Calculated properties

Compound; Symmetry; Case; Functional; Remark; Result; observed
Sc4FeGa; C2/c; -; LDA; doubtful: it includes the strain energy of another functional's geometry; E_form -0.3 eV per atom; -
ScHf₃Al₈; P3m1; neutral Hf-site vacancy (next to 12 Al, 1 Hf and 3 Sc), supercell of 36 atoms; PBEsol; -; density of states within about 0.4 eV of the Fermi energy 0.407 states/eV per atom; -
Zr5MoRh4; P4/mmm; -; PBEsol; -; volume per atom 17 Å³/atom; -
ZnTe; R3̄m; -; rVV10; -; hole effective mass mh* harmonically averaged over directions 0.387 m_0; ZnTe (zincblende, F-43m): hole mass = 0.68 m_e (300 K)
(101̄0)-oriented Y₃Rh₂Au₃ surface; P6̄2m; 12.3 Å slab; MACE-MPA-0 (machine-learned potential); -; surface energy 1.3 J/m2; -
ZrWGe; Pnma; -; HSE03; -; density of states within about 0.4 eV of the Fermi energy 0.343 states/eV per atom; -
Ta₃B₂; P4/mbm; Sc substitutional on Ta (12-fold site), on 1 of 18 sublattice sites; PET-OMat-S (machine-learned potential); -; energy of substitution 1.1 eV; -
(010)-oriented InGa₃PSb₃ surface; P1; 6.4 Å slab; PBEsol; -; ionization potential (IP) 4.7 eV; -